At the HSE06 on r2SCAN geometries level, an O atom (bonded to 3 In and 1 Zn; 3.59 Å from the defect) at interstitial H (charge -1; as a hydroxyl; nearest metals Ga at 2.4 Å, Zn at 2.5 Å, Zn at 2.6 Å, In at 2.7 Å and In at 2.8 Å) in amorphous InGaZnO4 quenched at 3 K/ps (remark: such values missed their lab check; a learned potential made the glass; metals trap two of the electrons, and in HSE06 such forms are almost never as stable as charge +1; includes a lasting rearrangement of the glass) shows a NQCC C_Q for ¹⁷O of 4.18 MHz.